Task: estimate the r2SCAN+rVV10 result for Ti2IrSe6 (#12).
Answer: 11 component of the elastic stiffness tensor in Voigt notation 45.4 GPa, 12 component of the elastic stiffness tensor in Voigt notation 19.4 GPa, 13 component of the elastic stiffness tensor in Voigt notation 37.4 GPa, 22 component of the elastic stiffness tensor in Voigt notation 130 GPa, 23 component of the elastic stiffness tensor in Voigt notation 21.2 GPa and 33 component of the elastic stiffness tensor in Voigt notation 66.4 GPa

Q: What does r2SCAN+rVV10 give for C18H17N3O (#11)?
A: The mean atoms-in-molecules (AIM) charge on C is 0.21 e, the mean atoms-in-molecules (AIM) charge on H is 0.09 e, the mean atoms-in-molecules (AIM) charge on O is -1.27 e and the mean atoms-in-molecules (AIM) charge on N is -1.31 e.

Q: What does r²SCAN give for LaNiSn2 (Cmcm)?
A: The La 5d partial density of states at the Fermi level per eV per La atom is 0.58, the La 4f partial density of states at the Fermi level per eV per La atom is 0.091, the Ni 3d partial density of states at the Fermi level per eV per Ni atom is 0.56, the Sn 5s partial density of states at the Fermi level per eV per Sn atom is 0.036 and the Sn 5p partial density of states at the Fermi level per eV per Sn atom is 0.25.

Task: estimate the r2SCAN+rVV10 shifted to the HSE06 gap result for C8H11Cl2CuN2 (#2).
Answer: direct absorption edge (α = 1 μm⁻¹) 3.51 eV, calculated absorption onset relative to the band gap 0.06 eV, direct absorption edge (α = 10 μm⁻¹) 4.32 eV, direct-transition absorption coefficient α(589 nm) 0.00 per μm and theoretical maximum power conversion efficiency of a 0.5 μm thick solar cell from direct absorption 0.8 %